First-principles data

Mn2Hg5Ga in Pbam by r²SCAN (remark: not the ground state) → formation energy from the elements 0.08 eV/atom
AgBC₄N₄ in No. 215, +0.8% uniaxial strain along [001] by HSE06 → computed direct band gap 6.160 eV, strain-induced change in total energy 0.046 meV/atom, longitudinal stress in uniaxial tension (+) or compression (−) 0.054 GPa
La₆HfSc₂ in No. 12, C2/m order with 67% unlike pairs by HSE06 → N(E) within ~0.4 eV of E_F 1.012 states/eV per atom
CoPtAs in No. 216 by PBEsol → formation energy from the elements -0.11 eV/atom
Pb3Zn2S5 in I-4m2 by r²SCAN → formation energy from the elements -0.56 eV/atom
LaY₂RhPd₂Sn₃ in No. 38 by PBEsol → computed band gap 0.00 eV
Ge in P43212 by r2SCAN+rVV10 → m_h* (harmonic average over directions) 0.302 mₑ; vs expt.: Ge (phase not stated): hole mass 0.37 m_e (4 K)
PdPtIn₃ in No. 10 by PET-OMat-S (machine-learned potential) → V/N 20.8 Å³/atom